Computed values

Formula  Symmetry  System  Theory  Remark  Result
tetragonal ordered Sn₀.₁₂₅Si₀.₈₇₅  P-4m2  cell parameters taken from GeSi₇  PET-OMAD-S (machine-learned potential)  -  bulk elastic modulus 103 GPa
monoclinic Sn₃As₂Se₃Te₃  C2/m  -  DFT (PBEsol)  -  average DOS within approximately ±0.4 eV of the Fermi level 0.379 states/eV per atom
tetragonal Mn₂YB₂  I4/mmm  -  SCAN+rVV10  -  net magnetic moment μ 0.82 μ_B/atom
Hf3TiC2S2  P-3m1  +2.4% biaxial strain in the (0001) plane, other dimensions held  OFR2  doubtful: the average over energy may be far from the value at the Fermi level itself, and can even change the other way  average DOS within approximately ±0.4 eV of the Fermi level 0.254 states/eV per atom
Sn₂TiSe₆  -  free-standing 2D crystal, isotropic in-plane strain of +1%  DFT (PBEsol)  -  EA 5.69 eV
monoclinic InWOBr₄  C2/m  (100) in-plane biaxial strain of -4.5%  rev-vdW-DF2  -  cell volume per atom 24.3 Å³ per atom
trigonal MoSrTeO₆  P312  -  MS-PBEl  -  formation enthalpy -1.85 eV per atom
TaPd  Pm-3m  -  SevenNet-0 (machine-learned potential)  -  formation enthalpy -0.19 eV per atom
cubic TlRh₇  Fm-3m  -  DFT-LDA  -  average DOS within approximately ±0.2 eV of the Fermi level 1.146 states/eV per atom
BaPbSn2O6  Pmm2  -3% biaxial strain in the (010) plane  HSE06@PBE  -  theoretical E_g (direct) 3.924 eV
orthorhombic HfScNO₂  I2₁2₁2₁  (001)-plane biaxial strain: +2%, cell clamped out of plane  DFT-LDA  -  theoretical energy gap 2.05 eV
cubic AlPtNiRu  F-43m  -  DFT (PBEsol)  -  calculated density 11.89 g/cm3; average nearest-neighbor distance ⟨d_NN⟩ 2.587 Å; a 5.974 Å; mean Ni-site bond distance (CN = 8) 2.587 Å